- bare Cu(111), surface Cu atom (bonded to 9 Cu, and to Cl of the adsorbate; level with the adsorbate-free surface's top heavy atom; one of 3 alike) beside reacted ZnCl2 (split into ClZn (on Cu) and Cl (on Cu)), coverage 1.14 per nm²: r2SCAN+rVV10 (remark: other products may be lower) minimum bond distance r$_{min}$(Cu–Cu) 2.48 Å, maximum bond distance r$_{max}$(Cu–Cu) 2.62 Å, Cu–Cl bond length to the adsorbate 2.34 Å